an O vacancy near the interface of SiO2 on the polar faces of 4H-SiC (4.0 Å into the amorphous SiO2 from interface 1, the Si face (0001) of 4H-SiC against SiO2, site bonded to 2 Si) was studied in TASK (remark: one site in one model; one charge is only metastable; the same calculation in HSE06 missed its lab check), where its position of the +1/0 charge transition level relative to the valence-band maximum of 4H-SiC equals -0.82 eV.